hydroxylated α-cristobalite SiO2(101) (single silanols, 4.9 OH/nm²), band of the O-H stretch of OH bonded to Hf and Si (one mode per cell) at the reacting site after the step O-HfCl(OH)2* + H2O → O-Hf(OH)3* + HCl (earlier: HfCl4 binds at O-H and loses Cl as HCl, then H2O replaces the grafted group's Cl with OH, releasing HCl (twice)), slab model with a cell area of 1.6 nm² by DFT (PBEsol) (remark: the product may have lower forms) => mean bond length ⟨r⟩ of the stretching bonds 0.982 Å